r²SCAN+U predicts that MnSc2O4 (Fd-3m) has a K0 of 157 GPa.
r2SCAN predicts that intermetallic VCo (Fd-3m) has a K0 of 193 GPa.
r²SCAN+U predicts that iron orthoniobate (FeNbO4) (C2/m) has a K0 of 177 GPa.
r2SCAN predicts that the bismuth nickel selenide BiNiSe (P213) has a K0 of 89 GPa.
r2SCAN predicts that intermetallic Ta3Cu (P4/mmm) has a K0 of 195 GPa.
r²SCAN+rVV10 predicts that ordered Hg0.2Cd0.8Se (R3m) has a K0 of 54 GPa.
PBEsol gives dicobalt germanide (Co2Ge) (Pnma) a K0 of 213 GPa.
r2SCAN predicts that Sr2Y2O5 (Pbam) has a K0 of 88 GPa.
r2SCAN gives Ba2Sr2CaTi5O15 (Pm) a K0 of 131 GPa.
r²SCAN+rVV10 predicts that ordered Ta1.5Nb0.5Se (P4mm) has a K0 of 86 GPa.
r²SCAN+rVV10 predicts that CsMgGaF6 (Imma) has a K0 of 65 GPa.
r²SCAN+rVV10 gives the scandium rhodium phosphide Sc2Rh5P2 (P4/mmm) a K0 of 195 GPa.